DFT results

With detailed balance with unit sticking on rev-vdW-DF2, we obtain for TiI4 adsorbed on Si-terminated C49-TiSi2(021) (axes a < c < b) (remark: this method missed its lab check on binding energies; the surface itself rearranges) a log10(k$_{des}$/s⁻¹) at 200 °C of -2.6, a log10(k$_{des}$/s⁻¹) at 300 °C of 1.0 and a log10(k$_{des}$/s⁻¹) at 400 °C of 3.4.
With a collision-limit estimate on ωB97M-V//PBE0-D3(BJ), we obtain for the gas-phase reaction GeFCl3 → GeFCl2 + Cl (remark: not checked against measurements) an upper-bound log10 k(p→∞) at 200 °C, with k in s⁻¹ of -23.6, an upper-bound log10 k(p→∞) at 300 °C, with k in s⁻¹ of -16.5 and an upper-bound log10 k(p→∞) at 400 °C, with k in s⁻¹ of -11.4.
Calculations on intact Al–O bond near the amorphous Al$_2$O$_3$/amorphous InGaZn$_4$O$_7$ interface (2.9 Å into the amorphous Al2O3 from interface 1, total charge 0, reaction: Al-O + H2O → Al-OH + H-O) with DFT-HSE06 (remark: one path at one site in one model; the bonds that change differ from those named; more than one step, with one saddle converged; not checked against measurements) yield a transition-state energy relative to the isolated neutral site and gas-phase H$_2$O of 1.69 eV.
Calculations on Cl⁺ loss from the rearranged gas-phase AuCl$_3$⁺ ion to give AuCl$_2$ with ωB97M-V//ωB97X-D3(BJ) (remark: not checked against measurements) yield a dissociation energy (T = 0 K) of 4.38 eV.
With ωB97X-D3(BJ), we obtain for gaseous SnCl3(acac)⁻ (doublet, anion of: (acetylacetonato)trichlorotin) a highest Hirshfeld spin population among the chlorine atoms of 0.17 and a Hirshfeld spin population on the acetylacetonato ligand of 0.06.
With LAK on r2SCAN geometries, we obtain for an O atom (bonded to 1 In, 1 Ga and 1 Zn; 3.64 Å from the defect) at interstitial H (charge -1; as a hydroxyl; nearest metals Ga at 2.4 Å, In at 2.6 Å, In at 2.6 Å, Zn at 3.0 Å and Ga at 3.2 Å) in amorphous InGaZnO4 (cooled at 270 K/ps) (remark: such values missed their lab check; a learned potential made the glass; it may ionize in a larger cell; metals trap two of the electrons, and in HSE06 such forms are almost never as stable as charge +1; includes a lasting rearrangement of the glass; the sign means little, as η is near 1) a C_Q(¹⁷O) of -3.80 MHz.
With RPBE on rescaled rev-vdW-DF2 geometries, we obtain for P substituting for one Co atom in the top layer of Co/Si-terminated CoSi$_2$(110) (remark: the same calculation in rev-vdW-DF2 missed its lab check on pure metals) a substitution energy ΔE$_{sub}$ (P source: PH$_3$ gas minus 3/2 H$_2$, Co sink: bulk ferromagnetic Co) of 0.40 eV and a segregation energy E$_{seg}$ with respect to the same type of site at a depth of 3.8 Å (negative if this site is favoured) of -1.33 eV.
With HSE06 on r2SCAN geometries, we obtain for an H atom (neighbours Zn at 1.68 Å (which has 3 O), In at 1.99 Å (5 O); nearest O at 2.73 and 2.78 Å) at an O vacancy holding one H (charge +1; as H on metal; the missing O was bonded to 4 In and 1 Zn; nearest metals Zn at 1.9 Å, In at 2.4 Å, In at 2.6 Å, In at 2.8 Å and In at 2.8 Å) in amorphous indium-zinc oxide (5:1 In:Zn) (remark: such values missed their lab check, which had only other elements; a learned potential made the glass) a NQCC C_Q for ²H of 0.048 MHz and a quadrupolar asymmetry parameter η$_Q$ of 0.56.